Calculated properties

In2S in P-3m1, trigonal | WC+SOC | density of states within about 0.2 eV of the Fermi level: 0.302 states/eV per atom | mean Fermi velocity: 8.294 10⁵ m/s